Calculated properties

crystal  functional  activation barrier from the separately adsorbed reactants [eV]
elementary step cyclo[C(CHCH)CCHCHCHCH]* + O* -> cyclo[C(CCH)CCHCHCHCH]* + OH* on the Ru(10-15) surface  RPBE//rev-vdW-DF2  1.48